TiC (Fm-3m), In impurity, Δμ_i ≤ 0 and vacancy E_f ≥ 0 as the only bounds on the rich limits, no limits from other compounds | RPBE on r²SCAN geometries (remark: not checked against measurements) | activation energy for interstitial diffusion at equilibrium under Ti-rich conditions, referenced to the most stable site 7.70 eV | activation energy for interstitial diffusion at equilibrium under C-rich conditions, referenced to the most stable site 8.16 eV
VN (P-6m2), dissolved Cr, rich limits set by the pure elements or spontaneous vacancies, ignoring other compounds | optB86b-vdW on r²SCAN geometries (remark: not checked against measurements) | activation energy for interstitial diffusion at equilibrium under V-rich conditions, referenced to the most stable site 8.63 eV | activation energy for interstitial diffusion at equilibrium under N-rich conditions, referenced to the most stable site 11.36 eV
NbN (P-6m2), Ga impurity, Δμ_i ≤ 0 and vacancy E_f ≥ 0 as the only bounds on the rich limits, no limits from other compounds | optB86b-vdW on r²SCAN geometries (remark: not checked against measurements) | activation energy for interstitial diffusion at equilibrium under Nb-rich conditions, referenced to the most stable site 7.63 eV | activation energy for interstitial diffusion at equilibrium under N-rich conditions, referenced to the most stable site 10.30 eV
Mo2C (Pbcn), dissolved Rh, rich limits set by the pure elements or spontaneous vacancies, ignoring other compounds | DFT (r2SCAN) (remark: not checked against measurements) | activation energy for interstitial diffusion at equilibrium under Mo-rich conditions, referenced to the most stable site 4.96 eV | activation energy for interstitial diffusion at equilibrium under C-rich conditions, referenced to the most stable site 5.21 eV
Nb4N3 (I4/mmm), Ta impurity, Δμ_i ≤ 0 and vacancy E_f ≥ 0 as the only bounds on the rich limits, no limits from other compounds | PBEsol on r²SCAN geometries (remark: not checked against measurements) | activation energy for interstitial diffusion at equilibrium under Nb-rich conditions, referenced to the most stable site 8.59 eV | activation energy for interstitial diffusion at equilibrium under N-rich conditions, referenced to the most stable site 10.62 eV
WN (Pm-3m), dissolved Pd, rich limits set by the pure elements or spontaneous vacancies, ignoring other compounds | DFT (r2SCAN) (remark: not checked against measurements) | activation energy for interstitial diffusion at equilibrium under W-rich conditions, referenced to the most stable site 4.68 eV | activation energy for interstitial diffusion at equilibrium under N-rich conditions, referenced to the most stable site 5.41 eV
IrO2 (P42/mnm), Co impurity, Δμ_i ≤ 0 and vacancy E_f ≥ 0 as the only bounds on the rich limits, no limits from other compounds | optB86b-vdW on r²SCAN geometries (remark: not checked against measurements) | activation energy for interstitial diffusion at equilibrium under Ir-rich conditions, referenced to the most stable site 3.42 eV | activation energy for interstitial diffusion at equilibrium under O-rich conditions, referenced to the most stable site 6.26 eV
Ni2Si (Pnma), Li impurity, Δμ_i ≤ 0 and vacancy E_f ≥ 0 as the only bounds on the rich limits, no limits from other compounds | DFT (r2SCAN) (remark: not checked against measurements) | activation energy for interstitial diffusion at equilibrium under Ni-rich conditions, referenced to the most stable site 4.06 eV | activation energy for interstitial diffusion at equilibrium under Si-rich conditions, referenced to the most stable site 3.87 eV
NiSi2 (Fm-3m), V impurity, Δμ_i ≤ 0 and vacancy E_f ≥ 0 as the only bounds on the rich limits, no limits from other compounds | PBEsol on r²SCAN geometries (remark: not checked against measurements; this route is in doubt) | activation energy for interstitial diffusion at equilibrium under Ni-rich conditions, referenced to the most stable site 5.51 eV | activation energy for interstitial diffusion at equilibrium under Si-rich conditions, referenced to the most stable site 5.51 eV
RuSi (Pm-3m), Pt impurity, Δμ_i ≤ 0 and vacancy E_f ≥ 0 as the only bounds on the rich limits, no limits from other compounds | optB86b-vdW on r²SCAN geometries (remark: not checked against measurements) | activation energy for interstitial diffusion at equilibrium under Ru-rich conditions, referenced to the most stable site 7.09 eV | activation energy for interstitial diffusion at equilibrium under Si-rich conditions, referenced to the most stable site 7.69 eV
Ta (P42/mnm), Rh impurity | PBEsol on r²SCAN geometries (remark: the same calculation in r2SCAN missed its lab check) | equilibrium activation enthalpy of interstitial diffusion, with its most stable site as the zero of energy 4.45 eV
MoC (P-6m2), Ta impurity, Δμ_i ≤ 0 and vacancy E_f ≥ 0 as the only bounds on the rich limits, no limits from other compounds | DFT (r2SCAN) (remark: not checked against measurements; this route is in doubt) | activation energy for interstitial diffusion at equilibrium under Mo-rich conditions, referenced to the most stable site 12.65 eV | activation energy for interstitial diffusion at equilibrium under C-rich conditions, referenced to the most stable site 13.08 eV